Calculated properties

formula & space group & case & method & calculated energy band gap [eV] & measured \\
\hline
trigonal Ge$_{2}$NbSiC$_{2}$Sn$_{2}$ & #156 & (1+1) SL & PW91 & 0.00 & - \\
CNbTaTe & Imm2 & - & DFT (r2SCAN) & 0.00 & - \\
trimagnesium diphosphide (Mg$_{3}$P$_{2}$) & Pn$\bar{3}$m & - & hybrid DFT (HSE06) & 1.76 & Mg3P2 (Ia-3): band gap = 1.6 eV (approximate value) \\
C$_{2}$HfTi & P$\bar{6}$m2 & - & DFT (LDA) & 0.00 & - \\